[GGA-PBEsol] monoclinic K5AuBr4 (space group C2/m): hole mass (harmonic mean over directions) = 2.750 m_e, shear modulus (Hill average) = 7.54 GPa, Young's modulus (Hill average) = 19.33 GPa, Poisson's ratio (Hill average) = 0.281, longitudinal speed of sound in a polycrystal = 2.724 km/s
[PET-MAD-S 1.6+D3(BJ) (machine-learned potential)] monoclinic Li2LaBiSe2S2 (space group P2/m): formation energy = -1.48 eV per atom